DFT results

CuO in #131, -2.4% uniaxial strain along [100], other dimensions held
functional: PBEsol
softest optical mode frequency at q = 0 (negative if unstable): 167.4 cm-1

Ti6O in #162, -2% biaxial strain in the (11-20) plane
functional: HSE06
softest optical mode frequency at q = 0 (negative if unstable): 176.6 cm-1

SrLaO4 in #8, +0.75% biaxial strain in the (100) plane
functional: r²SCAN
softest optical mode frequency at q = 0 (negative if unstable): 98.12 cm-1

Mg2HfIn in #123
functional: SOGGA11
softest optical mode frequency at q = 0 (negative if unstable): 107.0 cm-1

Nb5Ta2 in R-3m
functional: PET-OMAD-S (machine-learned potential)
softest optical mode frequency at q = 0 (negative if unstable): 75.44 cm-1

Ta3V2W in #65
functional: PET-MAD-S 1.6 (machine-learned potential)
softest optical mode frequency at q = 0 (negative if unstable): 88.85 cm-1

ScTiCu4GeAl in #123
functional: PET-OMAD-S (machine-learned potential)
softest optical mode frequency at q = 0 (negative if unstable): 63.27 cm-1

CdZn3Si2O8 in #166
functional: PET-OMAD-S (machine-learned potential)
softest optical mode frequency at q = 0 (negative if unstable): 77.97 cm-1
direction-averaged lattice contribution to the thermal conductivity at 300 K: 3.653 W/m-K
lattice thermal conductivity κ⊥ (normal to c) at 300 K: 3.554 W/m-K
c-axis lattice thermal conductivity at 300 K: 3.850 W/m-K
average κL at 300 K (isotopically pure): 3.699 W/m-K

ZrSSe in P21/m, -1.5% biaxial strain in the (100) plane
functional: r2SCAN+D3(BJ)
softest optical mode frequency at q = 0 (negative if unstable): 70.66 cm-1

Pb3Ga2O6 in I4/mmm
functional: LDA
softest optical mode frequency at q = 0 (negative if unstable): -66.35 cm-1
relative permittivity εr (electronic contribution, averaged over directions): 7.369
mean long-wavelength refractive index: 2.715

LaPdGa2Si in #44
functional: PBEsol
softest optical mode frequency at q = 0 (negative if unstable): 48.29 cm-1

BaBi2O4 in #166
functional: HSE06+D3
softest optical mode frequency at q = 0 (negative if unstable): 41.06 cm-1

Ti6PdPt in Pm-3, +2.25% biaxial strain in the (110) plane
functional: PET-OMat-S (machine-learned potential)
softest optical mode frequency at q = 0 (negative if unstable): 115.7 cm-1

TeBr3 in Cm, at 1.5 GPa
functional: optB88-vdW
softest optical mode frequency at q = 0 (negative if unstable): 39.12 cm-1

Hf4SnPbAs6 in #121, +1.6% biaxial strain in the (100) plane
functional: PBEsol
softest optical mode frequency at q = 0 (negative if unstable): 30.62 cm-1

Nb2Si in #140
functional: r²SCAN
softest optical mode frequency at q = 0 (negative if unstable): 141.0 cm-1